Calculated properties

zinc-blende aluminium phosphide; AFQMC; bulk modulus K: 94 GPa [measured: bulk modulus = 95 GPa]
TaGeAs in P3212; rev-vdW-DF2; bulk modulus K: 140 GPa
Mg3Pd4Zr in P4/mmm, no. 123; PET-OMat-S (machine-learned potential); bulk modulus K: 96 GPa
half-Heusler AsIrTi; r²SCAN; bulk modulus K: 186 GPa
IrRuSc2 in P4/mmm, no. 123; r²SCAN; bulk modulus K: 167 GPa
Cd4SSeTe2 in P3m1, no. 156; PET-MAD-S 1.6 (machine-learned potential); bulk modulus K: 44 GPa
TiZrInGa in P4mm; SevenNet-l3i5 (machine-learned potential) (remark: doubtful: it relaxed to a cell whose proportions differ from the given one's by over 8%); bulk modulus K: 96 GPa
BaCaSi4 in P-3m1, no. 164; GGA-PBEsol; bulk modulus K: 61 GPa
Ir4SO3Cl4 in P3m1; rVV10; bulk modulus K: 52 GPa
InSSiTe2 in C2, no. 5; rVV10; bulk modulus K: 29 GPa
Cd2Mg2STe3 in Pm, no. 6; PET-MAD-S 1.6 (machine-learned potential); bulk modulus K: 22 GPa
lutetium stannate in C2/m, no. 12; SevenNet-l3i5 (machine-learned potential); bulk modulus K: 113 GPa
LuO6SbSn in P312, no. 149; SevenNet-0 (machine-learned potential); bulk modulus K: 136 GPa
In2Nb in P4/mmm, no. 123; GGA-PBEsol; bulk modulus K: 103 GPa
Hg7S2Se2Te3 in R3m, no. 160; PET-OMat-S+D3(BJ) (machine-learned potential); bulk modulus K: 44 GPa
Al2Cu3NiO6 in C2/m, no. 12; GGA-PBEsol (remark: doubtful: it relaxed to a cell whose proportions differ from the given one's by over 8%); bulk modulus K: 180 GPa
CsScO2 in P63/mmc; GGA-PBEsol; bulk modulus K: 103 GPa
Al5As7In2 in R3m, no. 160; GGA-PBEsol; bulk modulus K: 67 GPa
CdSbCl in P21/m; PET-OMAD-S+D3(BJ) (machine-learned potential) (remark: doubtful: this method may have relaxed the cell to another structure than the given one); bulk modulus K: 34 GPa
AgW4 in I4/m, no. 87; GGA-PBEsol; bulk modulus K: 269 GPa
BaGeMgSe4 in P4/nbm, no. 125; PET-OMAD-S+D3(BJ) (machine-learned potential); bulk modulus K: 28 GPa
Cu2PdSn4 in R-3m, no. 166; SevenNet-0 (machine-learned potential); bulk modulus K: 71 GPa
AgGa2AsSe2 in I-4m2; GGA-PBEsol; bulk modulus K: 62 GPa
Ge2MgO8Zn3 in R-3m, no. 166; GGA-PBEsol; bulk modulus K: 182 GPa